Computed values

Within transition-state theory on optB88-vdW//r2SCAN+rVV10, the reaction O-H* + Ru(dmbd)(CO)3 → O-Ru(CO)3(dmbd·H)* (Ru(dmbd)(CO)3 = tricarbonyl(2,3-dimethylbutadiene)ruthenium) on amorphous InGaZnO4 with 6.9 OH/nm² (surface cell area 1.16 nm², p = 10 Pa) (remark: r2SCAN+rVV10 missed its lab check on sticking probabilities; a lower path may exist; one patch of a glass that a learned potential made; the product can fall back, so it assumes a further step that takes 1 s; the slab has a lower form; with estimated vibrations) is found to have a lg(r_net / s⁻¹) per site, competing pathways excluded, T = 150 °C of -16.4, a lg(r_net / s⁻¹) per site, competing pathways excluded, T = 250 °C of -16.2, a lg(r_net / s⁻¹) per site, competing pathways excluded, T = 350 °C of -16.1 and a lg(r_net / s⁻¹) per site, competing pathways excluded, T = 450 °C of -16.0.
The reaction Ru(dmbd)(CO)3 → Ru(dmbd)(CO)2* + CO (Ru(dmbd)(CO)3 = tricarbonyl(2,3-dimethylbutadiene)ruthenium) on TiN(111), with a full layer of F in the places of the next N (0.93 nm² cell, gas at 10 Pa) was studied in transition-state theory on rev-vdW-DF2//r2SCAN+rVV10 (remark: this method missed its lab check on sticking probabilities; a higher saddle may lie on the way; an upper limit; the final products' energy is unknown; the product isn't quite the equation's), where its lg(r_net / s⁻¹) per site, competing pathways excluded, T = 150 °C equals -16.4, its lg(r_net / s⁻¹) per site, competing pathways excluded, T = 250 °C equals -13.3, its lg(r_net / s⁻¹) per site, competing pathways excluded, T = 350 °C equals -11.2 and its lg(r_net / s⁻¹) per site, competing pathways excluded, T = 450 °C equals -9.6.
The reaction OH* + OctSH → C8H17S* + H2O (OctSH = 1-octanethiol) on amorphous HfO2 with 6.7 OH/nm² (surface cell area 2.39 nm², p = 10 Pa) was studied in transition-state theory on optB88-vdW//r2SCAN+rVV10 (remark: r2SCAN+rVV10 missed its lab check on sticking probabilities; a lower path may exist; one patch of a glass that a learned potential made), where its lg(r_net / s⁻¹) per site, competing pathways excluded, T = 150 °C equals 0.6, its lg(r_net / s⁻¹) per site, competing pathways excluded, T = 250 °C equals 3.2, its lg(r_net / s⁻¹) per site, competing pathways excluded, T = 350 °C equals 3.0 and its lg(r_net / s⁻¹) per site, competing pathways excluded, T = 450 °C equals 2.6.
The reaction Ru(cymene)(chd·H)* + H2 → RuH(cymene)* + chd·H2 on O-Ru(cymene)(chd·H)*-decorated amorphous SiO2 (4.1 OH per nm²), made by O-H* + Ru(cymene)(chd) → O-Ru(cymene)(chd·H)* (surface cell area 1.45 nm², p = 10 Pa) was studied in transition-state theory on HSE06-D3(BJ)//r2SCAN+rVV10 (remark: not checked against measurements; a higher saddle may lie on the way; a lower path may exist; a structure isn't fully relaxed; one patch of a glass that a learned potential made; the precursor's own reaction is doubtful; the slab has a lower form; with estimated vibrations), where its lg(r_net / s⁻¹) per site, competing pathways excluded, T = 150 °C equals -11.4, its lg(r_net / s⁻¹) per site, competing pathways excluded, T = 250 °C equals -8.7, its lg(r_net / s⁻¹) per site, competing pathways excluded, T = 350 °C equals -6.9 and its lg(r_net / s⁻¹) per site, competing pathways excluded, T = 450 °C equals -5.5.
The reaction Hf(NMe2)4 → C8H23HfN4* + H* (by C-H scission; Hf(NMe2)4 = tetrakis(dimethylamido)hafnium) at a full inhibitor layer of benzenethiol (bound by PhSH → C6H5S* + ½ H2; 2.0 per nm²), less one molecule per cell, on bare W(110) (1.48 nm² cell, gas at 10 Pa) was studied in transition-state theory on optB88-vdW//r2SCAN+rVV10 (remark: not checked against measurements; assumes that the H is carried off; with estimated vibrations), where its lg(r_net / s⁻¹) per site, competing pathways excluded, T = 150 °C equals 4.1, its lg(r_net / s⁻¹) per site, competing pathways excluded, T = 250 °C equals 4.1 and its lg(r_net / s⁻¹) per site, competing pathways excluded, T = 350 °C equals 4.0.
Within transition-state theory on HSE06-D3(BJ)//r2SCAN+rVV10, the reaction O-H* + Ru(tmm)(CO)3 → O-Ru(CO)3(tmm·H)* (Ru(tmm)(CO)3 = tricarbonyl(trimethylenemethane)ruthenium) at a full inhibitor layer of butylphosphonic acid (bound by BuPO3H2 → PC4H10O3* + H*; 2.8 per nm²), less one molecule per cell, on OH-terminated wz-CoO(0001), 5.7 bridge-bonded OH per nm², a model for cobalt's native oxide (surface cell area 1.40 nm², p = 10 Pa) (remark: not checked against measurements; the product can fall back, so it assumes a further step that takes 1 s; the reference layer relaxed to a lower form; with estimated vibrations) is found to have a lg(r_net / s⁻¹) per site, competing pathways excluded, T = 150 °C of -10.4, a lg(r_net / s⁻¹) per site, competing pathways excluded, T = 250 °C of -10.6 and a lg(r_net / s⁻¹) per site, competing pathways excluded, T = 350 °C of -11.1.
The reaction Ru(EtCp)2 → C14H17Ru* + H* (by C-H scission; Ru(EtCp)2 = bis(ethylcyclopentadienyl)ruthenium) at a full inhibitor layer of acetic acid (bound by AcOH + OH* → C2H3O2* + H2O; 4.1 per nm²) on amorphous MoO3 with an OH density of 4.1 nm⁻², as a model of native Mo oxide (surface cell area 1.46 nm², p = 10 Pa) was studied in transition-state theory on optB88-vdW//r2SCAN+rVV10 (remark: not checked against measurements; a structure isn't fully relaxed; its electronic state is in doubt; one patch of a glass that a learned potential made; other bonds change too; the product can fall back, so it assumes a further step that takes 1 s; the reference layer relaxed to a lower form; with estimated vibrations), where its lg(r_net / s⁻¹) per site, competing pathways excluded, T = 250 °C equals -10.7 and its lg(r_net / s⁻¹) per site, competing pathways excluded, T = 350 °C equals -11.2.
Within transition-state theory on optB88-vdW//r2SCAN+rVV10, the reaction Ru(dmpd)* + H2 → RuH(dmpd)* + H* (with that H on an atom that held the fragment) on amorphous Si3N4 with 4.3 NH2 and 4.3 NH per nm², carrying the product of N-H* + Ru(dmpd)2 → N-Ru(dmpd)* + Hdmpd (surface cell area 1.16 nm², p = 10 Pa) (remark: not checked against measurements; its edge-sharing tetrahedra may be unusually reactive; one patch of a glass that a learned potential made; the precursor's own reaction is doubtful; the product can fall back, so it assumes a further step that takes 1 s; the slab has a lower form) is found to have a lg(r_net / s⁻¹) per site, competing pathways excluded, T = 150 °C of -10.2, a lg(r_net / s⁻¹) per site, competing pathways excluded, T = 250 °C of -10.3, a lg(r_net / s⁻¹) per site, competing pathways excluded, T = 350 °C of -10.4 and a lg(r_net / s⁻¹) per site, competing pathways excluded, T = 450 °C of -10.5.
Within transition-state theory on rev-vdW-DF2//r2SCAN+rVV10, the reaction Co(CO)3(NO) → Co(CO)3* + NO* on clean Ru(0001) surface (surface cell area 1.01 nm², p = 10 Pa) (remark: this method missed its lab check on sticking probabilities; the product can fall back, so it assumes a further step that takes 1 s; the saddle may be that of another motion) is found to have a lg(r_net / s⁻¹) per site, competing pathways excluded, T = 150 °C of 1.5, a lg(r_net / s⁻¹) per site, competing pathways excluded, T = 250 °C of 1.2, a lg(r_net / s⁻¹) per site, competing pathways excluded, T = 350 °C of 1.0 and a lg(r_net / s⁻¹) per site, competing pathways excluded, T = 450 °C of 0.9.
Within transition-state theory on optB88-vdW//r2SCAN+rVV10, the reaction MoO2Cl2 → MoO2Cl* + Cl* at a full inhibitor layer of phenylphosphonic acid (bound by PhPO3H2 → PC6H6O3* + ½ H2; 2.0 per nm²), less one molecule per cell, on clean Mo(110) surface (surface cell area 1.54 nm², p = 10 Pa) (remark: not checked against measurements; an upper limit; with estimated vibrations) is found to have a lg(r_net / s⁻¹) per site, competing pathways excluded, T = 250 °C of 4.2, a lg(r_net / s⁻¹) per site, competing pathways excluded, T = 400 °C of 4.2 and a lg(r_net / s⁻¹) per site, competing pathways excluded, T = 550 °C of 4.1.
Within transition-state theory on r2SCAN+rVV10, the reaction C4H9S* → C4H8 + SH* at a full inhibitor layer of butanethiol (bound by BuSH → C4H9S* + ½ H2; 5.9 per nm²) on clean Cu(100) surface (cell footprint 1.01 nm²) (remark: this method missed its lab check on layers' densities and losses; the loss may only thin the layer; with estimated vibrations) is found to have a lg(r_net / s⁻¹) per site, competing pathways excluded, T = 150 °C of -4.5, a lg(r_net / s⁻¹) per site, competing pathways excluded, T = 250 °C of -1.1, a lg(r_net / s⁻¹) per site, competing pathways excluded, T = 350 °C of 1.2 and a lg(r_net / s⁻¹) per site, competing pathways excluded, T = 450 °C of 2.9.
Within transition-state theory on optB88-vdW//r2SCAN+rVV10, the reaction Si-H* + HfCl4 → Si-HfCl3* + HCl on dimerized Si(100)-(2×1) slab bearing one NH2 per dimer along one side of the row and one H per dimer along the other (surface cell area 1.18 nm², p = 10 Pa) (remark: r2SCAN+rVV10 missed its lab check on sticking probabilities; with estimated vibrations) is found to have a lg(r_net / s⁻¹) per site, competing pathways excluded, T = 150 °C of -11.6, a lg(r_net / s⁻¹) per site, competing pathways excluded, T = 250 °C of -6.3, a lg(r_net / s⁻¹) per site, competing pathways excluded, T = 350 °C of -4.0 and a lg(r_net / s⁻¹) per site, competing pathways excluded, T = 450 °C of -3.3.
The reaction HfCp(NMe2)3 → Hf(NMe2)3* + C5H5* (HfCp(NMe2)3 = (cyclopentadienyl)tris(dimethylamido)hafnium) on bare WC(0001), ending in W (0.88 nm² cell, gas at 10 Pa) was studied in transition-state theory on optB88-vdW//r2SCAN+rVV10 (remark: r2SCAN+rVV10 missed its lab check on sticking probabilities; a higher saddle may lie on the way; crowded by its periodic images; the product can fall back, so it assumes a further step that takes 1 s; with estimated vibrations), where its lg(r_net / s⁻¹) per site, competing pathways excluded, T = 150 °C equals -5.8, its lg(r_net / s⁻¹) per site, competing pathways excluded, T = 250 °C equals -4.5, its lg(r_net / s⁻¹) per site, competing pathways excluded, T = 350 °C equals -3.9 and its lg(r_net / s⁻¹) per site, competing pathways excluded, T = 450 °C equals -3.4.
Within transition-state theory on optB88-vdW//r2SCAN+rVV10, the reaction C8H11O2Si* + H2 → C8H12O2Si + H* at a full inhibitor layer of trimethoxy(phenyl)silane (bound by SiPh(OMe)3 + H* → SiC8H11O2* + CH4O; 1.8 per nm²) on amorphous Al2O3 with 7.2 OH/nm² (surface cell area 1.11 nm², p = 10 Pa) (remark: r2SCAN+rVV10 missed its lab check on layers' densities and losses; a higher saddle may lie on the way; one patch of a glass that a learned potential made; the slab has a lower form) is found to have a lg(r_net / s⁻¹) per site, competing pathways excluded, T = 150 °C of -22.2, a lg(r_net / s⁻¹) per site, competing pathways excluded, T = 250 °C of -17.5, a lg(r_net / s⁻¹) per site, competing pathways excluded, T = 350 °C of -14.4 and a lg(r_net / s⁻¹) per site, competing pathways excluded, T = 450 °C of -12.2.
The reaction Si-H* + RuO4 → Si-(RuO4·H)* on Si0.5Ge0.5(100)-(2×1) slab with one H adsorbed on each atom of the surface dimers (surface cell area 1.22 nm², p = 10 Pa) was studied in transition-state theory on optB88-vdW//r2SCAN+rVV10 (remark: r2SCAN+rVV10 missed its lab check on sticking probabilities; a lower, reacted state exists; one random arrangement of the alloy), where its lg(r_net / s⁻¹) per site, competing pathways excluded, T = 150 °C equals 4.3, its lg(r_net / s⁻¹) per site, competing pathways excluded, T = 250 °C equals 4.2, its lg(r_net / s⁻¹) per site, competing pathways excluded, T = 350 °C equals 4.1 and its lg(r_net / s⁻¹) per site, competing pathways excluded, T = 450 °C equals 3.9.
Within transition-state theory on rev-vdW-DF2//r2SCAN+rVV10, the reaction [C4H9O3P]H* + MoO2Cl2 → [C4H9O3P]MoO2Cl* + HCl at a full inhibitor layer of butylphosphonic acid (bound by BuPO3H2 + OH* → PC4H10O3* + H2O; 1.4 per nm²), less one molecule per cell, on native oxide of tungsten, modeled as amorphous WO3 with 4.1 OH per nm² (surface cell area 1.46 nm², p = 10 Pa) (remark: not checked against measurements; a chelated product may be lower; a lower path may exist; from a constrained structure, not a true saddle; one patch of a glass that a learned potential made; the products lie above the transition state; the separated products may be too high; with estimated vibrations) is found to have a lg(r_net / s⁻¹) per site, competing pathways excluded, T = 250 °C of -1.8, a lg(r_net / s⁻¹) per site, competing pathways excluded, T = 400 °C of -1.0 and a lg(r_net / s⁻¹) per site, competing pathways excluded, T = 550 °C of -0.8.